Computed values

PBEsol predicts that SrPt2GaGe(100) (space group P4/nmm, tetragonal) (4.3 Å slab) (remark: doubtful) has a N(E) within ~0.2 eV of E_F of 0.431 states/eV per atom.
mBEEF gives Hf2CuGa (space group Fm-3m) a N(E) within ~0.2 eV of E_F of 0.324 states/eV per atom and a ⟨v_F⟩ of 3.527 10⁵ m/s.
r2SCAN gives Mg4La2AuAg(110) (space group Amm2, orthorhombic) (8.0 Å slab) a N(E) within ~0.2 eV of E_F of 0.749 states/eV per atom.
PBEsol predicts that PdNi6(11-20) (space group R-3m, rhombohedral) (3.8 Å slab) has a N(E) within ~0.2 eV of E_F of 1.762 states/eV per atom, a spin polarization near E_F of -77.74 % and a maximum local spin moment of 0.875 Bohr magnetons.